Relaxed structures from a DFT study of atomic I adsorbed on Si-terminated tetragonal WSi2(112) precovered with 4.8 Cl per nm²

They can include metastable forms and reference structures, such as a clean host or a free molecule. Learned potentials proposed many of the starting structures, and made any amorphous part.

A slab (Cl6ISi60W24), relaxed in rev-vdW-DF2 with the first 48 atoms held:
91
Lattice="12.8777 0 0 -3.2607 9.6582 0 0 0 25" pbc="T T F"
Si 3.079 3.092 6
Si 9.518 3.092 6
Si -0.154 6.311 6
Si 6.285 6.311 6
Si 3.051 9.531 6
Si 9.49 9.531 6
Si 5.51 2.3 6.67
Si 11.949 2.3 6.67
Si 2.276 5.519 6.67
Si 8.715 5.519 6.67
Si -0.957 8.739 6.67
Si 5.482 8.739 6.67
W 1.479 1.485 7.322
W 7.918 1.485 7.322
W 4.685 4.705 7.322
W 11.124 4.705 7.322
W 1.451 7.924 7.322
W 7.89 7.924 7.322
Si 3.887 0.671 7.973
Si 10.326 0.671 7.973
Si 0.654 3.89 7.973
Si 7.093 3.89 7.973
Si 3.86 7.109 7.973
Si 10.299 7.109 7.973
Si 3.085 3.098 8.643
Si 9.524 3.098 8.643
Si -0.148 6.317 8.643
Si 6.29 6.317 8.643
Si 3.057 9.537 8.643
Si 9.496 9.537 8.643
W 5.493 2.283 9.294
W 11.932 2.283 9.294
W 2.26 5.503 9.294
W 8.699 5.503 9.294
W -0.973 8.722 9.294
W 5.465 8.722 9.294
Si 1.462 1.468 9.946
Si 7.901 1.468 9.946
Si 4.668 4.688 9.946
Si 11.107 4.688 9.946
Si 1.435 7.907 9.946
Si 7.874 7.907 9.946
Si 3.893 0.676 10.616
Si 10.332 0.676 10.616
Si 0.66 3.896 10.616
Si 7.099 3.896 10.616
Si 3.866 7.115 10.616
Si 10.304 7.115 10.616
W 3.08 3.093 11.255
W 9.512 3.099 11.28
W -0.156 6.317 11.26
W 6.284 6.309 11.251
W 3.057 9.532 11.261
W 9.5 9.528 11.255
Si 5.505 2.286 11.883
Si 11.946 2.314 11.871
Si 2.278 5.519 11.869
Si -0.962 8.733 11.878
Si 5.487 8.742 11.871
Si 8.706 5.505 12.028
Si 11.118 4.715 12.741
Si 1.469 1.458 12.757
Si 7.905 1.459 12.799
Si 4.644 4.679 12.794
Si 1.435 7.899 12.777
Si 7.878 7.886 12.769
W 3.906 0.685 13.139
W 10.351 0.682 13.137
W 0.685 3.902 13.14
W 3.874 7.129 13.136
W 7.064 3.893 13.179
W 10.364 7.177 13.19
Si 9.465 9.502 13.837
Si 3.04 3.049 13.865
Si 9.639 3.006 13.864
Si -0.144 6.258 13.856
Si 6.245 6.295 13.851
Si 3.025 9.486 13.869
Si -0.682 2.192 14.497
Si 5.517 2.329 14.506
Si 2.34 5.549 14.477
Si 5.598 8.712 14.479
Si -0.807 8.757 14.492
Si 8.319 4.548 15.153
Cl 9.538 6.357 15.462
Cl 5.321 2.181 16.581
Cl 12.1 2.212 16.583
Cl -0.887 8.719 16.579
Cl 5.585 8.731 16.569
I 2.382 5.547 16.962
Cl 8.209 4.027 17.136

A slab (Cl6ISi60W24), relaxed in rev-vdW-DF2 with the first 48 atoms held:
91
Lattice="12.8777 0 0 -3.2607 9.6582 0 0 0 25" pbc="T T F"
Si 3.079 3.092 6
Si 9.518 3.092 6
Si -0.154 6.311 6
Si 6.285 6.311 6
Si 3.051 9.531 6
Si 9.49 9.531 6
Si 5.51 2.3 6.67
Si 11.949 2.3 6.67
Si 2.276 5.519 6.67
Si 8.715 5.519 6.67
Si -0.957 8.739 6.67
Si 5.482 8.739 6.67
W 1.479 1.485 7.322
W 7.918 1.485 7.322
W 4.685 4.705 7.322
W 11.124 4.705 7.322
W 1.451 7.924 7.322
W 7.89 7.924 7.322
Si 3.887 0.671 7.973
Si 10.326 0.671 7.973
Si 0.654 3.89 7.973
Si 7.093 3.89 7.973
Si 3.86 7.109 7.973
Si 10.299 7.109 7.973
Si 3.085 3.098 8.643
Si 9.524 3.098 8.643
Si -0.148 6.317 8.643
Si 6.29 6.317 8.643
Si 3.057 9.537 8.643
Si 9.496 9.537 8.643
W 5.493 2.283 9.294
W 11.932 2.283 9.294
W 2.26 5.503 9.294
W 8.699 5.503 9.294
W -0.973 8.722 9.294
W 5.465 8.722 9.294
Si 1.462 1.468 9.946
Si 7.901 1.468 9.946
Si 4.668 4.688 9.946
Si 11.107 4.688 9.946
Si 1.435 7.907 9.946
Si 7.874 7.907 9.946
Si 3.893 0.676 10.616
Si 10.332 0.676 10.616
Si 0.66 3.896 10.616
Si 7.099 3.896 10.616
Si 3.866 7.115 10.616
Si 10.304 7.115 10.616
W 6.279 6.31 11.249
W 3.079 3.1 11.253
W 9.52 3.093 11.261
W -0.153 6.317 11.26
W 3.06 9.526 11.278
W 9.487 9.537 11.259
Si 5.522 2.296 11.871
Si 11.939 2.298 11.879
Si 2.259 5.516 11.88
Si 8.713 5.533 11.872
Si -0.953 8.738 11.869
Si 5.472 8.727 12.027
Si 7.932 1.48 12.738
Si 1.448 1.466 12.769
Si 4.654 4.682 12.759
Si 11.091 4.689 12.788
Si 1.424 7.917 12.786
Si 7.855 7.91 12.795
W 3.892 0.698 13.135
W 0.667 3.91 13.137
W 7.099 3.92 13.141
W 10.327 7.127 13.139
W 10.395 0.735 13.189
W 3.86 7.084 13.181
Si 3.005 3.066 13.85
Si 9.487 9.492 13.85
Si 9.458 3.102 13.858
Si -0.199 6.29 13.864
Si 6.271 6.282 13.855
Si 2.965 9.653 13.863
Si 11.984 2.424 14.491
Si 5.382 2.534 14.487
Si 2.262 5.577 14.507
Si 8.708 5.631 14.485
Si -0.953 8.842 14.484
Si 4.519 8.339 15.152
Cl 6.315 9.576 15.461
Cl 11.937 2.359 16.579
Cl 5.429 2.473 16.573
Cl 2.134 5.353 16.58
Cl -0.941 8.797 16.571
I 8.666 5.658 16.975
Cl 4.004 8.224 17.137

A slab (Cl6ISi60W24), relaxed in rev-vdW-DF2 with the first 48 atoms held:
91
Lattice="12.8777 0 0 -3.2607 9.6582 0 0 0 25" pbc="T T F"
Si 3.079 3.092 6
Si 9.518 3.092 6
Si -0.154 6.311 6
Si 6.285 6.311 6
Si 3.051 9.531 6
Si 9.49 9.531 6
Si 5.51 2.3 6.67
Si 11.949 2.3 6.67
Si 2.276 5.519 6.67
Si 8.715 5.519 6.67
Si -0.957 8.739 6.67
Si 5.482 8.739 6.67
W 1.479 1.485 7.322
W 7.918 1.485 7.322
W 4.685 4.705 7.322
W 11.124 4.705 7.322
W 1.451 7.924 7.322
W 7.89 7.924 7.322
Si 3.887 0.671 7.973
Si 10.326 0.671 7.973
Si 0.654 3.89 7.973
Si 7.093 3.89 7.973
Si 3.86 7.109 7.973
Si 10.299 7.109 7.973
Si 3.085 3.098 8.643
Si 9.524 3.098 8.643
Si -0.148 6.317 8.643
Si 6.29 6.317 8.643
Si 3.057 9.537 8.643
Si 9.496 9.537 8.643
W 5.493 2.283 9.294
W 11.932 2.283 9.294
W 2.26 5.503 9.294
W 8.699 5.503 9.294
W -0.973 8.722 9.294
W 5.465 8.722 9.294
Si 1.462 1.468 9.946
Si 7.901 1.468 9.946
Si 4.668 4.688 9.946
Si 11.107 4.688 9.946
Si 1.435 7.907 9.946
Si 7.874 7.907 9.946
Si 3.893 0.676 10.616
Si 10.332 0.676 10.616
Si 0.66 3.896 10.616
Si 7.099 3.896 10.616
Si 3.866 7.115 10.616
Si 10.304 7.115 10.616
W 9.515 3.095 11.243
W 3.084 3.099 11.252
W -0.17 6.318 11.278
W 6.29 6.313 11.255
W 3.063 9.533 11.263
W 9.497 9.517 11.263
Si 5.514 2.289 11.878
Si 11.91 2.307 11.904
Si 2.29 5.52 11.874
Si 8.66 5.557 11.88
Si -0.968 8.731 11.882
Si 5.491 8.739 11.89
Si 7.926 1.488 12.667
Si 11.204 4.648 12.668
Si 1.471 1.457 12.77
Si 4.664 4.674 12.771
Si 1.452 7.9 12.806
Si 7.858 7.883 12.82
W 3.912 0.693 13.124
W 0.704 3.909 13.146
W 3.889 7.122 13.138
W 10.351 0.696 13.171
W 7.093 3.878 13.159
W 10.341 7.165 13.259
Si 9.482 9.503 13.841
Si 3.055 3.045 13.858
Si 6.258 6.203 13.899
Si -0.124 6.259 13.886
Si 3.052 9.503 13.87
Si 9.278 4.853 14.092
Si -0.62 2.178 14.505
Si 5.491 2.353 14.496
Si 9.184 2.537 14.515
Si 2.39 5.539 14.495
Si 5.657 8.623 14.498
Si -0.687 8.711 14.484
I 9.626 6.483 16.047
Cl -0.534 2.15 16.589
Cl 5.294 2.357 16.573
Cl 8.803 2.403 16.563
Cl 2.36 5.499 16.581
Cl 5.673 8.488 16.584
Cl -0.675 8.834 16.57

A slab (Cl6Si60W24), relaxed in rev-vdW-DF2 with the first 48 atoms held:
90
Lattice="12.8777 0 0 -3.2607 9.6582 0 0 0 25" pbc="T T F"
Si 3.079 3.092 6
Si 9.518 3.092 6
Si -0.154 6.311 6
Si 6.285 6.311 6
Si 3.051 9.531 6
Si 9.49 9.531 6
Si 5.51 2.3 6.67
Si 11.949 2.3 6.67
Si 2.276 5.519 6.67
Si 8.715 5.519 6.67
Si -0.957 8.739 6.67
Si 5.482 8.739 6.67
W 1.479 1.485 7.322
W 7.918 1.485 7.322
W 4.685 4.705 7.322
W 11.124 4.705 7.322
W 1.451 7.924 7.322
W 7.89 7.924 7.322
Si 3.887 0.671 7.973
Si 10.326 0.671 7.973
Si 0.654 3.89 7.973
Si 7.093 3.89 7.973
Si 3.86 7.109 7.973
Si 10.299 7.109 7.973
Si 3.085 3.098 8.643
Si 9.524 3.098 8.643
Si -0.148 6.317 8.643
Si 6.29 6.317 8.643
Si 3.057 9.537 8.643
Si 9.496 9.537 8.643
W 5.493 2.283 9.294
W 11.932 2.283 9.294
W 2.26 5.503 9.294
W 8.699 5.503 9.294
W -0.973 8.722 9.294
W 5.465 8.722 9.294
Si 1.462 1.468 9.946
Si 7.901 1.468 9.946
Si 4.668 4.688 9.946
Si 11.107 4.688 9.946
Si 1.435 7.907 9.946
Si 7.874 7.907 9.946
Si 3.893 0.676 10.616
Si 10.332 0.676 10.616
Si 0.66 3.896 10.616
Si 7.099 3.896 10.616
Si 3.866 7.115 10.616
Si 10.304 7.115 10.616
W 3.078 3.092 11.259
W 9.514 3.099 11.282
W -0.155 6.314 11.261
W 6.276 6.308 11.253
W 3.056 9.527 11.262
W 9.501 9.527 11.257
Si 5.506 2.286 11.88
Si 11.947 2.313 11.866
Si 2.275 5.523 11.867
Si -0.962 8.732 11.874
Si 5.478 8.745 11.871
Si 8.711 5.5 12.024
Si 11.119 4.714 12.744
Si 1.467 1.458 12.764
Si 7.912 1.452 12.803
Si 4.658 4.674 12.758
Si 1.431 7.903 12.774
Si 7.881 7.881 12.758
W 3.903 0.685 13.135
W 10.353 0.677 13.135
W 0.687 3.905 13.16
W 7.068 3.894 13.179
W 3.882 7.138 13.171
W 10.359 7.175 13.187
Si 6.271 6.279 13.848
Si 9.469 9.494 13.839
Si 3.071 3.025 13.868
Si 9.646 2.999 13.864
Si -0.15 6.271 13.857
Si 3.03 9.491 13.87
Si 2.396 5.478 14.337
Si -0.688 2.169 14.487
Si 5.586 2.269 14.503
Si 5.716 8.636 14.488
Si -0.801 8.739 14.483
Si 8.335 4.536 15.152
Cl 9.538 6.354 15.459
Cl 5.355 2.146 16.58
Cl 12.118 2.204 16.576
Cl -0.866 8.711 16.574
Cl 5.66 8.665 16.578
Cl 8.228 4.015 17.137
